Ca₃In₂N₂Zr₃ (P-4m2), cell parameters taken from Sr₃Zr₃In₂N₂; PBEsol (remark: doubtful); density of states within about 0.2 eV of the Fermi energy 0.572 states/eV per atom
ordered CoGe₀.₂₅Si₀.₇₅ (R3), pressurized to 4.5 GPa; PBE; cell volume per atom 11 Å3/atom
Ga₃H₂P₃, two-dimensional (2D) nanosheet; r2SCAN (remark: doubtful); EA 1.9 eV
SnTh₂ (I4/mcm), cell parameters taken from Th₂Ge; r2SCAN; min. optical phonon freq. at Γ (imag. as negative) 78.01 1/cm
CoNiGeSi (Pmn21), -1.2% biaxial strain in the (001) plane; PBE; a-axis length 3.209 Å; cell length b 5.259 Å; c lattice constant 5.947 Å; volumetric mass density 7.225 g/cm3; mean nearest-neighbour distance 2.299 Å; out-of-plane strain normal to (001) 1.189 %
As₃Ga₂In₂P (P3m1), (10-10) plane strained biaxially by +2%; HSE06 (remark: doubtful: the step to a band edge, which was taken from another method's bands, may not hold here); calculated E_gap 0.4 eV
O₉Pb₃Ti₂Zr (P4/mmm); r2SCAN (remark: doubtful); directional harmonic mean hole mass ⟨1/m_h*⟩⁻¹ 0.458 m_0
Fe₂MnNi₆Pd₃ (Pm), +0.75% [001] uniaxial strain; PBEsol; density of states within about 0.4 eV of the Fermi energy 0.780 states/eV per atom; spin polarization near the Fermi level -40.92 %; maximum atom-resolved spin moment 3.444 Bohr magnetons; E(ε) − E(0) 0.428 meV atom⁻¹; applied uniaxial stress (σ > 0 for tension) 1.534 GPa
Sr3ZrSn2O9 (Cmmm), +1% biaxial strain in the (010) plane; PBEsol; calculated minimum direct band gap 2.860 eV
Hf₂O₈SiSn (I-4m2), (001) plane strained biaxially by +3%; HSE06@PBE; calculated minimum direct band gap 4.991 eV
In8Te2Se5S, sheet, +1.5% uniaxial strain in its plane, at right angles to a shortest lattice vector; HSE06@PBE; calculated E_gap 2.1 eV
galena (PbS) (Fm-3m), [001], [110] shear strain component = +2.4%; PET-MAD-S 1.6 (machine-learned potential); E(ε) − E(0) 0.746 meV atom⁻¹; shearing stress (τ) 0.385 GPa
Ge₄NiPt₂Zr (Pm), -1% [010] uniaxial strain; PBE; density of states within about 0.2 eV of the Fermi energy 0.501 states/eV per atom; E(ε) − E(0) 0.410 meV atom⁻¹; applied uniaxial stress (σ > 0 for tension) -0.827 GPa
Cl₂GeP₂Si (Pmm2); PBE+D3(BJ); cell volume per atom 24 Å3/atom
ordered Hf₀.₅Zr₀.₅O₂ (Cmmm), +2% [001] uniaxial strain; PBE; calculated E_gap 3.6 eV
CdI₂Mg₃N₂ (Cmm2); PET-OMat-S (machine-learned potential); cell volume per atom 23 Å3/atom
hexagonal GaInO₃; HSE06; calculated E_gap 3.2 eV [observed: GaInO3 (β-Ga2O3 type, C2/m): band gap = 3.3 eV (approximate)]
GaGe₂SbTe₅ (P3m1), (0001) plane strained biaxially by -4.5%; PBE (remark: doubtful); density of states within about 0.2 eV of the Fermi energy 0.384 states/eV per atom
Ni3Zn3GaSb (Amm2), at 4 GPa; PBEsol; maximum first-shell bond length around gallium 2.818 Å; volume change -2.926 %
SnI2, sheet; rSCAN (remark: without LO-TO splitting); ω_max(Γ) 132 1/cm
ordered WS₁.₅Te₀.₅ (Pmc2₁); r2SCAN+rVV10; calculated minimum direct band gap 1.350 eV
cubic perovskite KO₃Ta; MACE-MPA-0 (machine-learned potential); maximum zone-centre phonon frequency ω_max of the modelled cell 880.7 1/cm
hcp Al (P6₃/mmc), (0001) plane strained biaxially by +0.5%; rVV10; density of states within about 0.2 eV of the Fermi energy 0.425 states/eV per atom; average electron speed at the Fermi level 14.75 10⁵ m/s; E(ε) − E(0) 0.465 meV atom⁻¹; avg. in-plane stress (+ = tension) 0.870 GPa
ordered BiI₀.₅Br₀.₅ (Cm), [100], [010] shear strain component = +4.5%; PBE+D3(BJ); mean nearest-neighbour distance 3.002 Å; smallest first-neighbour distance of bismuth 2.929 Å; maximum first-shell bond length around bismuth 3.128 Å